DFT results

1. Na2AgP (Cmcm), K substituting for Na, 1 in 16: r2SCAN+D3(BJ) calculated largest eigenvalue gap in the neighborhood of the Fermi level 0.983 eV, calculated ε(lowest unoccupied) − ε(highest occupied) 0.983 eV